DFT results

With HSE06+D3, we obtain for Ge<sub>7</sub>Se<sub>12</sub>F<sub>4</sub> (I-4) a ΔH<sub>f</sub> of -0.74 eV atom⁻¹. With r²SCAN, we obtain for NaTi<sub>2</sub>O<sub>4</sub> (sodium titanium oxide) (Fd-3m) a B<sub>0</sub> of 148 GPa. Calculations on AgAu2Sc2InO6 (C2/m) with r²SCAN yield a ΔH<sub>f</sub> of -2.03 eV atom⁻¹. With HSE06, we obtain for ScAl3N4 (Amm2) a ΔH<sub>f</sub> of -1.45 eV atom⁻¹. With r²SCAN, we obtain for Ra<sub>2</sub>InPaO<sub>6</sub> (radium indium protactinium oxide) (P4/mmm) a net magnetic moment μ of 0.00 μ_B/atom. Calculations on Zr<sub>2</sub>N<sub>2</sub>Te (Immm) with r²SCAN yield a cell volume per atom of 19.7 Å³ per atom. Calculations on TiGe<sub>23</sub>N<sub>32</sub> (C2/m) with r2SCANh yield a ΔH<sub>f</sub> of -0.12 eV atom⁻¹. With band alignment (HSE06, as a correction to r2SCAN), we obtain for a GeNb<sub>2</sub>Mo<sub>2</sub>S<sub>8</sub>(001) slab (Cmce) (against: TiO2) a conduction-band discontinuity ΔE<sub>c</sub> with respect to rutile TiO<sub>2</sub> (HSE06) of 1.05 eV, a HSE06 hole injection barrier from rutile TiO<sub>2</sub> of -3.32 eV and a min(CBO, VBO) with respect to rutile TiO<sub>2</sub> (HSE06) of -3.32 eV.